Within r2SCAN on r2SCAN+rVV10 geometries, a surface Si atom (bonded to 3 N, and to N of the adsorbate; 1.3 Å below the adsorbate-free surface's top heavy atom) beside intact adsorbed Hf(NMe2)4 on amorphous Si3N4 with 4.3 NH2 and 4.3 NH per nm² (coverage 0.86 per nm²) (remark: one small patch, and a learned potential made the glass; the surface is metastable, as it has a lower form; a bond of the surface opens) is found to have a Bader charge of Si (ground state) of 3.05 e and a Bader charge of Si (with the core hole, counting its charge) of 2.95 e.
Within r2SCAN on r2SCAN+rVV10 geometries, a Si atom (in H7NSi3; bonded to 2 H and N, and to Si and Ti of the surface) of reacted trisilylamine (split into H8NSi3 (on Si and Ti) and H (on Si and Ti)) on clean C54 TiSi2(001) surface (coverage = 0.64/nm2) (remark: the thin slab distorts; the surface is metastable, as it has a lower form; other products may be lower) is found to have a Bader charge of Si (ground state) of 1.83 e, a Bader charge of Si (with the core hole, counting its charge) of 0.83 e and an adsorbate's gain of Bader electrons with the core hole (which overstates the charge transfer) of 1.18.
Hf on Si's site next to a vacancy of O in α-quartz SiO2 (P3221) (charge 0, atom: Si with 3 O at 1.64 to 1.65 Å, 1.5 Å from the defect) was studied in r²SCAN (remark: the vacancy's electrons may be shared out unevenly), where its Bader charge of Si (ground state) equals 1.99 e and its change in the Bader charge of Si (from the perfect crystal) equals -1.24 e.
Within r2SCAN on r2SCAN+rVV10 geometries, a surface Si atom (bonded to O and 2 Si, and to O of the adsorbate; 1.5 Å below the adsorbate-free surface's top heavy atom) beside reacted N2O (split into N2 (with no bond to the surface) and O (on Si)) on Si(100)-(2×1), with one OH and one H on each dimer, and every OH on the same side of the row (coverage 0.85 per nm²) (remark: other products may be lower) is found to have a Bader charge of Si (ground state) of 1.70 e and a Bader charge of Si (with the core hole, counting its charge) of 0.89 e.
Within r2SCAN on r2SCAN+rVV10 geometries, a Si atom (in C3H9Si; bonded to 3 C, and to N of the surface) of the adsorbed product of the step SiMe3(NMe2) → SiMe3* + NMe2* on bare AlN(10-10) (coverage 1.08 per nm²) (remark: the product may have lower forms) is found to have a Bader charge of Si (ground state) of 2.83 e, a Bader charge of Si (with the core hole, counting its charge) of 2.02 e and an adsorbate's gain of Bader electrons with the core hole (which overstates the charge transfer) of 0.38.
A Si atom (in Cl4Si2; bonded to 2 Cl and Si, and to Ni of the surface) of reacted Si2Cl6 (split into Cl4Si2 (on Ni and Si) and 2 × Cl (on Si)) on bare NiSi(010), in the setting Pnma, whose b is the shortest axis (coverage 0.89 per nm²) was studied in r2SCAN on r2SCAN+rVV10 geometries (remark: the thin slab distorts; the surface is metastable, as it has a lower form; other products may be lower), where its Bader charge of Si (ground state) equals 1.60 e, its Bader charge of Si (with the core hole, counting its charge) equals 0.59 e and its adsorbate's gain of Bader electrons with the core hole (which overstates the charge transfer) equals 1.19.
Within r²SCAN, an O_N-V_N pair in sinoite (disilicon dinitride oxide) (defect charge of 0) (remark: the vacancy's electrons may be shared out unevenly) is found to have a Bader charge of Si (one atom 3.6 Å from the defect's centre) of 3.12 e, a Bader charge of N (mean over 2 atoms 3.6 Å from the defect's centre) of -2.30 e, a Bader charge of O (one atom 3.8 Å from the defect's centre) of -1.64 e, a Bader charge of N (one atom 4.1 Å from the defect's centre) of -2.31 e, a Bader charge of N (one atom 4.2 Å from the defect's centre) of -2.30 e and a Bader charge of N (one atom 6.1 Å from the defect's centre) of -2.31 e.
A Si atom (in ClH2Si; bonded to 2 H and Cl, and to O of the surface) of reacted SiH2Cl2 (split into ClH2Si (on O) and Cl (on Ga)) on amorphous InGaZnO4 with 6.9 OH per nm² (coverage 0.86 per nm²) was studied in r2SCAN on r2SCAN+rVV10 geometries (remark: one small patch, and a learned potential made the glass; the surface is metastable, as it has a lower form; other products may be lower), where its Bader charge of Si (ground state) equals 2.84 e, its Bader charge of Si (with the core hole, counting its charge) equals 2.33 e and its adsorbate's gain of Bader electrons with the core hole (which overstates the charge transfer) equals 0.30.
Silicon on a boron site at a coherent twin boundary (CTB) on (111) in cubic boron nitride (BN) (F-43m, No. 216) (ortho-twin, in the +1 charge state) was studied in r²SCAN, where its Bader charge of Si (on the site nearest the fault plane) equals 3.22 e, its distance from Si to its nearest atom (on the site nearest the fault plane) equals 1.684 Å, its Bader charge of Si (far from the fault) equals 3.22 e and its distance from Si to its nearest atom (far from the fault) equals 1.681 Å.
Within r²SCAN, a N_C-V_C pair in 4H-silicon carbide (4H polytype, charge state -1, at the C site with 4 Si neighbors at 1.89 Å and the C site with 4 Si neighbors at 1.88–1.90 Å) is found to have a Bader charge of Si (one atom 1.2 Å from the defect's centre) of 1.44 e, a Bader charge of Si (one atom 2.0 Å from the defect's centre) of 2.80 e, a Bader charge of Si (mean over 2 atoms 2.4 Å from the defect's centre) of 1.74 e, a Bader charge of C (mean over 2 atoms 2.7 Å from the defect's centre) of -2.60 e, a Bader charge of Si (mean over 2 atoms 2.9 Å from the defect's centre) of 2.81 e and a Bader charge of Si (one atom 3.4 Å from the defect's centre) of 1.71 e.
Within r2SCAN on r2SCAN+rVV10 geometries, a surface Si atom (bonded to 3 Co and 2 Si, and to O of the adsorbate; level with the adsorbate-free surface's top heavy atom; one of 2 alike) beside intact adsorbed SO2 on pristine CoSi2(111) terminated by a complete Si–Co–Si triple layer (coverage = 0.91/nm2) is found to have a Bader charge of Si (ground state) of 1.13 e and a Bader charge of Si (with the core hole, counting its charge) of 0.31 e.
Within r²SCAN, a Si_Hf-H_i pair in monoclinic hafnia (charge -1, atom: Si with 1 H at 1.40 Å and 3 O at 1.63 to 1.66 Å, part of the defect) is found to have a Bader charge of Si (ground state) of 3.03 e.
A Si atom (in Cl2Si; bonded to 2 Cl, and to 2 Ru of the surface) of reacted SiHCl3 (split into Cl2Si (on Ru), H (on Ru) and Cl (on Al and Ru)) on bare RuAl(110) surface (coverage = 1.00/nm2) was studied in r2SCAN on r2SCAN+rVV10 geometries (remark: other products may be lower), where its Bader charge of Si (ground state) equals 1.69 e, its Bader charge of Si (with the core hole, counting its charge) equals 0.77 e and its adsorbate's gain of Bader electrons with the core hole (which overstates the charge transfer) equals 1.47.
A Si atom (bonded to O and 3 C) of intact adsorbed SiMe3(OMe) on pristine α-Al2O3(0001) (coverage = 0.73/nm2) was studied in r2SCAN on r2SCAN+rVV10 geometries (remark: at best metastable, as a reacted form is lower), where its Bader charge of Si (ground state) equals 2.88 e, its Bader charge of Si (with the core hole, counting its charge) equals 2.10 e and its adsorbate's gain of Bader electrons with the core hole (which overstates the charge transfer) equals 0.08.
Within r2SCAN on r2SCAN+rVV10 geometries, a Si atom (in C3H7Si; bonded to C, and to 4 W of the surface) of reacted Si(nPr)Cl3 (split into C3H7Si (on W) and 3 × Cl (on W)) on clean (110) surface of tungsten (coverage = 0.88/nm2) (remark: other products may be lower) is found to have a Bader charge of Si (ground state) of 0.45 e, a Bader charge of Si (with the core hole, counting its charge) of -0.36 e and an adsorbate's gain of Bader electrons with the core hole (which overstates the charge transfer) of 1.45.